CaSnTeO6 (P312) (+3% uniaxial strain along [1-100]) was studied in DFT-HSE06, where its calculated smallest direct gap equals 4.736 eV, its hole mass (harmonic mean over directions) equals 3.664 m_e, its energy relative to the unstrained cell equals 6.773 meV/atom and its uniaxial stress, positive in tension equals 5.610 GPa. Within DFT-HSE06, trigonal Y3TiSn2N2 (#156) is found to have a volume of 18.8 Å³ per atom.